Calculations on the (101) α-V$_{3}$S surface (terminated by half a layer of S, with V beneath) with DFT-r2SCAN yield a specific surface energy of 2.09 J m⁻².

Calculations on the (001) CuNbTe$_{2}$ surface [P2$_{1}$/m] (Cu-terminated, with Te beneath) with DFT-r2SCAN yield a specific surface energy of 0.54 J m⁻².

With DFT-r2SCAN, we obtain for the (001) Sm$_{2}$Cr$_{2}$C$_{3}$ surface [C2/m] (Sm-terminated, with C beneath) a specific surface energy of 1.29 J m⁻².

With DFT-r2SCAN, we obtain for the (201) Sc$_{2}$MgGa$_{2}$ surface [P4/mbm] (Ga-terminated, with Sc beneath) a specific surface energy of 1.24 J m⁻².

With DFT-r2SCAN, we obtain for the (010) surface of BaNiSi2 [Pmmn] (ending in Si over BaNi) a specific surface energy of 1.10 J m⁻².

With DFT-r2SCAN, we obtain for the (010) delta-Y$_{2}$Si$_{2}$O$_{7}$ surface [Pnma] (Y-terminated, with 2 O beneath) a specific surface energy of 1.65 J m⁻².

With DFT-r2SCAN, we obtain for the (101) surface of SrCu2As2 [I4/mmm] (ending in As over Cu) a specific surface energy of 0.66 J m⁻².

Calculations on the (001) Ba$_{7}$TeSe$_{5}$ surface [Cmcm] (terminated by half a layer of BaTe, with Ba beneath) with r2SCAN+rVV10 yield a specific surface energy of 0.42 J m⁻².

Calculations on the (001) MnAlGe surface [Pnma] (Al-terminated, with Ge beneath) with DFT-r2SCAN yield a specific surface energy of 1.06 J m⁻².

Calculations on the (111) NaZn13-type LaCu$_{13}$ surface (terminated by half a layer of La, with 3 Cu beneath) with DFT-r2SCAN yield a specific surface energy of 1.58 J m⁻².

Calculations on the (010) surface of Mg3TeSe2 [Cc] (ending in MgTeSe over Mg) with r2SCAN+rVV10 yield a specific surface energy of 0.54 J m⁻².

Calculations on the (110) L12 Zr$_{3}$Al surface (terminated by half a layer of ZrAl, with 2 Zr beneath) with DFT-r2SCAN yield a specific surface energy of 1.97 J m⁻².

Calculations on the (101) Ti$_{2}$MoC$_{2}$ surface [C2/m] (Ti$_{2}$MoC$_{2}$-terminated, with Ti$_{2}$MoC$_{2}$ beneath) with DFT-r2SCAN yield a specific surface energy of 2.19 J m⁻².

With DFT-r2SCAN, we obtain for the (10$\bar{1}$) AlPO$_{4}$·2H$_{2}$O surface [P2$_{1}$/c] (terminated by H (out of OH), with O (out of AlPO$_{3}$H), H, O (out of OH), H (out of OH), O, AlPO$_{2}$H (out of AlPO$_{3}$H), OH, O (out of OH) and AlPO$_{3}$H beneath) a specific surface energy of 0.56 J m⁻².

With DFT-r2SCAN, we obtain for the (010) La$_{5}$RuSn$_{2}$ surface [Pbam] (La-terminated, with Sn beneath) a specific surface energy of 0.86 J m⁻².

Calculations on the (001) Rb$_{2}$CuBr$_{2}$Cl$_{2}$ surface [Cmce] (Cl-terminated, with Rb$_{2}$CuBr$_{2}$ beneath) with r2SCAN+rVV10 yield a specific surface energy of 0.24 J m⁻².

Calculations on the (001) ordered ZnSnAs$_{1.5}$P$_{0.5}$ surface [C2] (terminated by half a layer of As, with Zn beneath) with r2SCAN+rVV10 yield a specific surface energy of 0.87 J m⁻².

With DFT-r2SCAN, we obtain for the (001) monoclinic ZnAs$_{2}$ surface (terminated by 2 As, with ZnAs beneath) a specific surface energy of 0.66 J m⁻².

Calculations on the (100) surface of Li2RhAl [F-43m] (ending in half a plane of LiAl over LiRh) with DFT-r2SCAN yield a specific surface energy of 1.42 J m⁻².

With DFT-r2SCAN, we obtain for the (001) surface of Hf3P2 [Pnma] (ending in half a plane of P over Hf) a specific surface energy of 1.83 J m⁻².

With r2SCAN+U, we obtain for the (100) CoP$_{2}$O$_{6}$ surface [C2/c] (terminated by O (out of PO), with half a layer of Co, O, P (out of PO) and O beneath) a specific surface energy of 0.80 J m⁻².

With DFT-r2SCAN, we obtain for the (100) Al$_{2}$IrO$_{6}$ surface [P4$_{2}$/mnm] (terminated by 3 O, with Al$_{2}$Ir beneath) a specific surface energy of 1.72 J m⁻².

Calculations on the (201) surface of Y3HfN4 [Cmmm] (ending in N over Y3HfN2) with DFT-r2SCAN yield a specific surface energy of 1.22 J m⁻².

With DFT-r2SCAN, we obtain for the (100) A15 V$_{3}$As surface [Pm$\bar{3}$n] (terminated by half a layer of V, with V$_{2}$As beneath) a specific surface energy of 2.52 J m⁻².